Computed values

AlCu2N2ScSr2 [Imma, #74] by r2SCAN => DOS within ~0.4 eV of E_F 0.243 states/eV per atom, E_mix (ref. SrCuAlN and SrCuScN, both P4/nmm) -1.182 meV per atom
AlSn2Zr5 [C2/c, #15], Zr_Sn⁰ center, supercell of 32 atoms by HSE06 => DOS within ~0.4 eV of E_F 0.695 states/eV per atom
Pt9CuZn2 [P4/mmm] by HSE06 => DOS within ~0.4 eV of E_F 0.613 states/eV per atom
Ba3MgO [Pm-3m, #221] by vdW-DF3-opt1 => DOS within ~0.4 eV of E_F 0.951 states/eV per atom
Cu3Au-type Ir3V, Nb_V center, 1/8 substitution by LDA => DOS within ~0.4 eV of E_F 0.637 states/eV per atom
Ni6Sb [P4/mmm, #123], Sb_Ni⁰ center (site 1 of 3), supercell of 28 atoms by PBEsol => DOS within ~0.4 eV of E_F 1.339 states/eV per atom, net spin magnetisation per cell 0.001 μB, largest on-site spin moment 0.000 μB
La3Sn4Bi [I4/mcm], Mg substituting for Sn, 1 in 16 by PBEsol => DOS within ~0.4 eV of E_F 0.580 states/eV per atom
CNb2 [P-3m1, #164], In_Nb center, 1/18 substitution by r2SCAN => DOS within ~0.4 eV of E_F 0.401 states/eV per atom
Ba2CuGe3 [Fmmm, #69], V_Ge⁰ center (site 1 of 2), supercell of 24 atoms by r2SCAN => DOS within ~0.4 eV of E_F 0.368 states/eV per atom
Cr2Mn3Ta [Cmmm, #65] by PBEsol => DOS within ~0.4 eV of E_F 1.370 states/eV per atom, spin polarization near the Fermi level 12.41 %, E_mix (ref. TaCr5 and TaMn5, both Cmmm) -29.61 meV per atom
CsCl-type CoSi [Pm-3m, #221], Mn_Si center, 1/16 substitution by r2SCAN => DOS within ~0.4 eV of E_F 0.269 states/eV per atom, spin polarization near the Fermi level -20.62 %, net spin magnetisation per cell 18.82 μB, largest on-site spin moment 3.503 μB
CaIn6Ga [P4/mmm], neutral B interstitial, 32-atom cell by mTASK => DOS within ~0.4 eV of E_F 0.369 states/eV per atom